[DFT (r2SCAN)] Y5Cu2Te (I4/mcm), neutral Te monovacancy (V_{Te}), Te-rich chemical potentials: formation energy = 4.40 eV